1. ZnIn2S4 [No. 111]: v2-sregTM electron effective mass m* 0.20 mₑ
2. BaLaNO [No. 29]: DFT-r2SCAN electron effective mass m* 0.45 mₑ
3. Al3GaC3 [No. 6]: DFT-PBEsol (remark: doubtful: it relaxed to a cell whose proportions differ from the given one's by over 8%) electron effective mass m* 0.32 mₑ
4. Cs2CoSeSF [No. 156]: r2SCAN+rVV10 (remark: doubtful: a label or description may not fit the structure that was computed) electron effective mass m* 0.91 mₑ
5. Rb2MgCl2Br2 [No. 139]: DFT-PBEsol electron effective mass m* 0.36 mₑ
6. Cs2In2As2O [No. 12]: HSE12 electron effective mass m* 0.19 mₑ
7. Ga6PSb5 [C2]: DFT-r2SCAN electron effective mass m* 0.04 mₑ
8. K2NaH3Cl6 [No. 12]: TM electron effective mass m* 0.51 mₑ
9. Mg5ZnS5Se [No. 146]: DFT-r2SCAN electron effective mass m* 0.26 mₑ
10. Hg2MgZnSe4 [No. 82]: HSE12s electron effective mass m* 0.12 mₑ
11. Rb2PdH2 [I4/mmm]: DFT-r2SCAN electron effective mass m* 0.36 mₑ
12. WMoTe4 [Cmm2], sheet, 2 layers: rVV10 (remark: doubtful) electron effective mass m* 0.46 mₑ
13. K2AuI3Br2 [P-1]: DFT-r2SCAN (remark: doubtful) electron effective mass m* 0.13 mₑ
14. Y2Ge3N4O3 [No. 113]: r2SCAN+D3(BJ) electron effective mass m* 0.53 mₑ
15. At2Br [No. 5]: r2SCAN+rVV10 electron effective mass m* 0.65 mₑ
16. Pb4CdTeS4 [No. 71]: DFT-r2SCAN (remark: doubtful) electron effective mass m* 0.21 mₑ
17. α-SnSe, freestanding sheet, N = 3 layers: rev-vdW-DF2 electron effective mass m* 0.13 mₑ
18. Pb2GeO4 [Fddd]: DFT-r2SCAN electron effective mass m* 0.54 mₑ
19. Sr4PoS3 [No. 221]: DFT-HSE06 electron effective mass m* 0.38 mₑ
20. CaGa2B2O7 [No. 167]: BEEF-vdW electron effective mass m* 0.59 mₑ
21. Sr2Bi2O4BrCl [No. 6]: DFT-PBEsol electron effective mass m* 0.86 mₑ
22. Ca2Bi2Te3SeBr2 [No. 8]: DFT-PBEsol electron effective mass m* 0.22 mₑ
23. BiSF [No. 62]: rVV10 electron effective mass m* 0.49 mₑ
24. ZrSnS4 [No. 31], freestanding sheet, N = 2 layers: rev-vdW-DF2 (remark: doubtful: the gap is so narrow that the bands may be inverted) electron effective mass m* 0.38 mₑ